formula & symmetry & case & functional & remark & result \\
\hline
Ta5Sn & Cmmm & - & HSE06 hybrid DFT & - & calculated VBM–CBM gap 0.00 eV \\
Mg₂HgZnTe₄ & No. 25 & lattice fixed to that of Cd₂HgZnTe₄ & HSE06 hybrid DFT & - & softest optical mode frequency at q = 0 (negative if unstable) 29.84 cm-1 \\
Nb₃Mo₃RuCu & No. 25 & - & PET-OMat-S (machine-learned potential) & without LO-TO splitting & highest phonon wavenumber at q = 0 (without LO–TO splitting) 306 cm-1 \\
InAl₃P₂As₂ & No. 8 & - & SCAN+rVV10 & - & calculated minimum vertical band gap 2.096 eV \\